DFT results

* monoclinic HfO2(-111) hydroxylated to 2.3 bridged and 2.3 terminal OH groups/nm², C atom (in COS; bonded to O and S, and to O of the surface) of reacted COS (turned into CHO2S (with OH from the slab, on Hf)), adsorbed at an areal density of 0.76/nm²: r2SCAN on r2SCAN+rVV10 geometries (remark: other products may be lower) initial-state Bader charge of C (no core hole) 1.28 e
* 4H-SiC in No. 186, defect pair of O incorporated on the C sublattice and Ti incorporated on the Si sublattice, 4H polytype, charge +2, on the C site with 4 Si at 1.88 to 1.90 Å and the Si site with 4 C at 1.88 to 1.89 Å, atom: C with 3 Si at 1.87 to 1.88 Å and 1 Ti at 1.97 Å, 2.0 Å from the defect: r2SCAN ground-state partial charge on carbon from Bader analysis -2.44 e, Δq_Bader(C) relative to the pristine bulk 0.29 e